First-principles data

Task: estimate the r²SCAN+D3(BJ) result for InGaAl₂B₂Sb₆ in #1.
Answer: mixing energy relative to GaAlBSb₃ and InAlBSb₃ in the Cm structure 1.915 meV atom⁻¹